Calculated properties

MgSc2SnO6 (space group R3, #146)
functional: DFT-PBEsol
G_VRH: 77.94 GPa
Young's modulus (Voigt–Reuss–Hill average): 202.2 GPa
elastic modulus C11: 291.4 GPa
elastic modulus C12: 138.4 GPa
elastic modulus C13: 102.2 GPa

PtCu3Al4 (space group P4/mmm)
functional: SOGGA
mean atomic volume: 13.3 Å³ per atom